Task: estimate the revPBE+D3(BJ) result for In3PAsSb (No. 44).
Answer: volume 29.5 Å^3/atom

Q: What does PET-OMAD-S (machine-learned potential) give for SbAlPAs (No. 156)?
A: The volume is 26.5 Å^3/atom.